{"compound": "Ba2Sn2Ge", "space_group": "C2/m, No. 12", "method": "r2SCAN", "lightness in the CIE L*a*b* color space": 74, "CIELAB red-green coordinate a*": 1, "b* coordinate in CIELAB colour space": -3, "C*ab": 3}
{"compound": "Y3IrSi3", "space_group": "C2/m, No. 12", "method": "r2SCAN", "lightness in the CIE L*a*b* color space": 70, "CIELAB red-green coordinate a*": -1, "b* coordinate in CIELAB colour space": -1, "C*ab": 1}
{"compound": "Ca3In2Ga", "space_group": "P-3m1, No. 164", "method": "r2SCAN", "lightness in the CIE L*a*b* color space": 82, "CIELAB red-green coordinate a*": 9, "b* coordinate in CIELAB colour space": 5, "C*ab": 11}
{"compound": "Zr5Ga3O", "space_group": "P63/mcm, No. 193", "method": "r2SCAN", "lightness in the CIE L*a*b* color space": 75, "CIELAB red-green coordinate a*": 1, "b* coordinate in CIELAB colour space": 0.00, "C*ab": 1}